Computed values

## Al2Cu (C2/m), (100) surface, 15.9 Å film
LDA results
E_vac − EF: 4.28 eV

## Ba2N (R-3m), (11-20) surface, 9.8 Å film
PBEsol results
E_vac − EF: 2.18 eV

## BN, O substituting for N in a sheet, 1 in 16
BLYP results
E_vac − EF: 1.60 eV

## monoclinic CrFeSi2 (P21, #4), (001) facet, 13.5 Å film
PBE results
E_vac − EF: 4.44 eV

## hexagonal GaHf (P-6m2, #187), (11-20) facet, 9.4 Å film
RPBE results
E_vac − EF: 3.02 eV

## hexagonal PbCuLi (P63/mmc, #194), (11-20) facet, 4.7 Å film
r²SCAN results
E_vac − EF: 3.98 eV

## WTi5C6 (C2/m), (100) surface, 12.8 Å film
LDA results
E_vac − EF: 4.35 eV

## orthorhombic NiPtCoMn (Pmm2, #25), (110) facet, 8.5 Å film
PBEsol results
E_vac − EF: 5.03 eV

## rhombohedral SbGaSe2Te (R3m, #160), nanosheet, 2 layers
LDA results
remark: doubtful
E_vac − EF: 4.45 eV

## D0a Ni3Mo, (100) facet, 8.4 Å film
r²SCAN results
E_vac − EF: 5.06 eV

## LaO (Fm-3m), (110) surface, 7.2 Å film
PBEsol results
E_vac − EF: 2.56 eV

## rock salt PbSe, (110) facet, 6.6 Å film
WC results
E_vac − EF: 4.30 eV

## NiAg (P-6m2), (11-20) surface, 6.7 Å film
PBEsol results
E_vac − EF: 4.47 eV

## rhombohedral Al4Co (R-3m, #166), (10-11) facet, 7.3 Å film
PW91 results
E_vac − EF: 4.07 eV

## monoclinic FeCo (C2/m, #12), (100) facet, 12.7 Å film
PBE results
E_vac − EF: 4.04 eV

## rhombohedral GeSb2STe3 (R3m, #160), nanosheet, 1 layer
PBEsol+SOC results
remark: doubtful
E_vac − EF: 4.47 eV